First-principles data

| crystal | symmetry | case | functional | remark | result |
|---|---|---|---|---|---|
| Li2EuGeS4 | I-42m | Cd substituting for Li, 1 in 8 | PBEsol | doubtful | total spin magnetic moment of the cell 27.76 μ_B; largest local magnetic moment (spin contribution) 6.826 μ_B |
| hexagonal molybdenum(IV) telluride (MoTe2) | #187 | As(Te) center (site 2 of 3), 4.17% As substitution | r2SCAN+rVV10 | doubtful | total spin magnetic moment of the cell 1 μ_B |
| rhombohedral Y7RuI12 | #148 | Sc(Y) center (6-fold site), 1 out of 14 | HSE12s | - | total spin magnetic moment of the cell 2.001 μ_B; largest local magnetic moment (spin contribution) 0.773 μ_B |
| monoclinic lutetium orthosilicate (Lu2SiO5) | #14 | Mn(Si) center, 1 out of 4 | r2SCAN | - | total spin magnetic moment of the cell 3 μ_B; largest local magnetic moment (spin contribution) 2.384 μ_B |
| Ge4Si7C | R3 | neutral Si vacancy (site 2 of 5), 24-atom cell | r2SCAN | doubtful: the moment doesn't fit the electron count, so bands are partly filled on this k-mesh | total spin magnetic moment of the cell 0.703 μ_B; largest local magnetic moment (spin contribution) 0.222 μ_B |
| MnCu2Al Heusler alloy | Fm-3m | Si substituting for Al, 25% Si | vdW-DF-cx | - | total spin magnetic moment of the cell 13.9 μ_B; largest local magnetic moment (spin contribution) 3.350 μ_B |
| triclinic Mo2V2S5Se3 | #1 | In(Mo) center (next to 3 S and 3 Se), 1 out of 4 | rVV10 | doubtful | total spin magnetic moment of the cell 1.265 μ_B |
| magnesium metasilicate perovskite | - | Hf(Mg) center, 1 out of 8 | r2SCAN | doubtful: the moment doesn't fit the electron count, so bands are partly filled on this k-mesh | total spin magnetic moment of the cell 1.407 μ_B; largest local magnetic moment (spin contribution) 0.671 μ_B |
| Sr3Sn2O7 | Cmcm | Rb substituting for Sr (5-fold site), 1 in 6 | PBEsol | - | total spin magnetic moment of the cell 0.986 μ_B; largest local magnetic moment (spin contribution) 0.124 μ_B |
| monoclinic Ga3Al5PAs7 | #6 | V(As)[0] center (site 7 of 7), 32-atom host supercell | vdW-DF-cx | doubtful: the moment doesn't fit the electron count, so bands are partly filled on this k-mesh | total spin magnetic moment of the cell 0.591 μ_B; largest local magnetic moment (spin contribution) 0.100 μ_B |
| triclinic In3GaAs3Sb | #1 | As(i)[0] center, 32-atom host supercell | TASK | - | total spin magnetic moment of the cell 1 μ_B; largest local magnetic moment (spin contribution) 0.210 μ_B |
| FeIr3Ag2Rh10 | P4mm | middle pair | PBEsol | doubtful | total spin magnetic moment of the cell 4.206 μ_B |
| InCrBF6 | P1 | Cu substituting for Cr, 1 in 4 | PBEsol+U | - | total spin magnetic moment of the cell 13 μ_B; largest local magnetic moment (spin contribution) 3.765 μ_B |
| beta-silver aluminium oxide | - | Cu(Al) center, 1 out of 8 | PBEsol | - | total spin magnetic moment of the cell 2 μ_B; largest local magnetic moment (spin contribution) 0.740 μ_B |
| Ca3NbN3 | Cmcm | O substituting for N (6-fold site), 1 in 12 | HSE06 | doubtful | total spin magnetic moment of the cell 0.003 μ_B; largest local magnetic moment (spin contribution) 0.050 μ_B |
| SnGeSi2O8 | P2/m | neutral Si vacancy, 48-atom cell | r2SCAN | - | total spin magnetic moment of the cell 4 μ_B; largest local magnetic moment (spin contribution) 0.686 μ_B |